Computed values

According to PBEsol, Cl diffusion along the Σ5 (210)[001] symmetric tilt grain boundary in fcc Ag (remark: the same calculation in r2SCAN missed its lab check) has a segregation energy from the energetically most favorable site in bulk silver (negative if exothermic) of -0.67 eV.